formula, space group, case, theory, result
4H-SiC, P63mc, "Au on C's site, on the 2b site with 4 Si neighbours at a mean 1.88 Å", DFT (r2SCAN), QTAIM charge of the Au atom with the defect in the +3 charge state -1.16 e; QTAIM charge of the Au atom with the defect in the +2 charge state -1.45 e; QTAIM charge of the Au atom with the defect in the 0 charge state -2.09 e
tetragonal rutile tin(IV) oxide, -, gold interstitial (Auᵢ), DFT (r2SCAN), QTAIM charge of the Au atom with the defect in the +4 charge state 1.31 e; QTAIM charge of the Au atom with the defect in the +3 charge state 1.07 e; QTAIM charge of the Au atom with the defect in the +2 charge state 0.69 e; QTAIM charge of the Au atom with the defect in the +1 charge state 0.34 e
inverse spinel dizinc stannate, P4₁22, "zinc-site gold (Au(Zn)), on the 4c site with 4 O neighbours at a mean 1.99 Å", DFT (r2SCAN), QTAIM charge of the Au atom with the defect in the +2 charge state 1.15 e; QTAIM charge of the Au atom with the defect in the +1 charge state 1.06 e; QTAIM charge of the Au atom with the defect in the 0 charge state 0.87 e; QTAIM charge of the Au atom with the defect in the -1 charge state 0.49 e
ZnO (zinc monoxide), -, gold interstitial (Auᵢ), DFT (r2SCAN), QTAIM charge of the Au atom with the defect in the +1 charge state 0.30 e